Simulation summary

Task: estimate the PBEsol result for InGa2Al2N5 (indium gallium aluminum nitride) (R3m, no. 160).
Answer: hole effective mass (harmonic mean over directions) 0.548 mₑ

Q: What does PET-OMat-S (machine-learned potential) give for SrAg2GeS4 (I222, no. 23)?
A: The V/N is 23.2 Å3/atom.

Q: What does GAM give for Pd4Au4Ge (I4/mmm)?
A: The ΔE_f is -0.16 eV atom⁻¹.

Q: What does PBEsol give for the Zn-Ir-Ga compound ZnIr2Ga (Fm-3m, no. 225)?
A: The density of electronic states g(E) within roughly 0.2 eV on either side of the Fermi level is 0.233 states/eV per atom and the mean magnitude of the group velocity on the Fermi surface is 10.03 10⁵ m/s.

Q: What does r²SCAN give for the Sc-Mo compound Sc3Mo (Immm, no. 71)?
A: The V/N is 20.8 Å3/atom.

Q: What does HSEsol give for the W-Pd compound WPd2 (Immm, no. 71) (under biaxial strain of +2% in the (001) plane) (remark: without LO-TO splitting)?
A: The maximum zone-center phonon frequency (no LO-TO splitting) is 236 cm-1.

Q: What does HSE06 give for InAl2SbAs2 (Immm, no. 71) (remark: without LO-TO splitting)?
A: The maximum zone-center phonon frequency (no LO-TO splitting) is 259 cm-1.

Q: What does r²SCAN give for the Ba-Zn-La compound BaZn4La (F-43m, no. 216)?
A: The ρ is 6.560 g/cc, the ⟨d_NN⟩ is 3.012 Å, the cell parameter a is 8.166 Å and the mean bond length between the Zn site and its 6 nearest neighbours is 2.887 Å.